With r²SCAN, we obtain for Cu₃VSe₂S₂ (Cmm2, no. 35) a d_max from Se to its first coordination shell of 2.418 Å.